r2SCAN gives La₅Au₂Ga (space group I4/mcm) a formation energy of -0.62 eV atom⁻¹.
r2SCAN predicts that Mg₂VRh₃ (space group Cmmm) has a formation energy of -0.55 eV atom⁻¹.
r2SCAN gives Li₂Ba₃TaO₆ (space group P-3m1) a formation energy of -2.75 eV atom⁻¹.
r2SCAN gives Y3Mg3IrCuAu (space group P-6) a formation energy of -0.57 eV atom⁻¹.
r2SCAN predicts that Y₂PdPt₃Ge₄ (space group P-4m2) has a formation energy of -0.93 eV atom⁻¹.
r²SCAN+rVV10 gives Al₂SnSe₄ (space group I4/m) a formation energy of -0.76 eV atom⁻¹.
r2SCAN predicts that TiAuSn (space group P63mc) has a formation energy of -0.26 eV atom⁻¹.
r2SCAN gives Y₃CoB₇ (space group Cmcm) a formation energy of -0.59 eV atom⁻¹.
r2SCAN gives Sr₂Ag₄In₃Al (space group P-4m2) a formation energy of -0.30 eV atom⁻¹.
In the lab, Ni2Ge (Pnma) shows a formation enthalpy of -110.1 kJ/mol, or -0.3804 eV/atom. r2SCAN gives dinickel germanide (space group P4/nmm) a formation energy of -0.24 eV atom⁻¹.
r2SCAN predicts that CaAu₆In₅ (space group C2/m) has a formation energy of -0.34 eV atom⁻¹.
r2SCAN gives Mg14CrAl (space group Amm2) a formation energy of 0.04 eV atom⁻¹.
r2SCAN predicts that CaCrIrO₆ (space group P-31c) has a formation energy of -1.82 eV atom⁻¹.
r²SCAN+rVV10 predicts that Cs3KCu2P2 (space group Pm) has a formation energy of -0.41 eV atom⁻¹.
r²SCAN+rVV10 gives La₃ScSb₅ (space group P6₃/mcm) a formation energy of -1.28 eV atom⁻¹.
r2SCAN predicts that K₄BaNp₃O₁₂ (space group Im-3m) has a formation energy of -2.85 eV atom⁻¹.
r2SCAN predicts that La2AuZnGe2 (space group Pmm2) has a formation energy of -0.86 eV atom⁻¹.
r²SCAN+rVV10 gives CH5N5O (space group Fdd2) a formation energy of -0.28 eV atom⁻¹.
r2SCAN predicts that Y₅Pd₂Al (space group I4/mcm) has a formation energy of -0.58 eV atom⁻¹.
r²SCAN+rVV10 gives HgU₂I₆ (space group P-31m) a formation energy of -0.97 eV atom⁻¹.
r2SCAN predicts that RhIrP (space group F-43m) has a formation energy of -0.67 eV atom⁻¹.
r2SCAN predicts that CuPdP₂O₇ (space group C2) has a formation energy of -1.70 eV atom⁻¹.
r2SCAN predicts that NiRhCu (space group P3m1) has a formation energy of 0.06 eV atom⁻¹.
r2SCAN predicts that Zn₂GeAs₄ (space group Pnma) has a formation energy of -0.17 eV atom⁻¹.
r2SCAN predicts that Eu₂AuGe₃ (space group Fmmm) has a formation energy of -0.75 eV atom⁻¹.
r2SCAN predicts that BaSr₂In₆ (space group P6/mmm) has a formation energy of -0.56 eV atom⁻¹.
r2SCAN gives ZrIrIn₅ (space group P4/mmm) a formation energy of -0.32 eV atom⁻¹.
r²SCAN+rVV10 gives C38H38O2 (space group P-1) a formation energy of -0.07 eV atom⁻¹.
r2SCAN gives Tm₂Ni₃B₆ (space group Cmmm) a formation energy of -0.66 eV atom⁻¹.
r²SCAN+rVV10 predicts that Rb₂Hg₂PdI₄ (space group I4/mmm) has a formation energy of -0.84 eV atom⁻¹.
r2SCAN predicts that BaPd₂SnS₄ (space group I-42m) has a formation energy of -0.90 eV atom⁻¹.
r²SCAN+rVV10 predicts that C9H10ClNO3 (space group Cc) has a formation energy of -0.35 eV atom⁻¹.